Simulation summary

Compound & Space group & Case & Functional & Unit-cell parameter a [Å] & Unit cell dimension c [Å] & ρ [g/cm3] & Average nearest-neighbour interatomic distance [Å] & Shortest Zr–X distance (X in the first shell) [Å] & Longest Zr bond length in the first coordination shell [Å] \\
\hline
rhombohedral ZrSnCl$_{6}$ & R-3 & +0.8% axial strain in the [0001] direction & HSE & 6.646 & 18.37 & 2.996 & 2.521 & 2.473 & 2.473 \\